| compound | symmetry | functional | Si-site bond length averaged over the 6 nearest neighbours [Å] |
|---|---|---|---|
| Ag3SiP7 | P21/m | r2SCAN | 2.554 |
| monoclinic ordered Hf$_{0.5}$Zr$_{0.5}$SiO$_{4}$ | C2/m | PBE | 1.857 |
| HfSi3O8 | P2/m | PBEsol | 1.812 |
| monoclinic ordered Si$_{0.25}$Ge$_{0.75}$O$_{2}$ | C2/m | PBE | 1.825 |